DFT results

- ZnGa4Se5 (P3m1, trigonal): r2SCAN calculated EP at the smallest direct gap 2.58 eV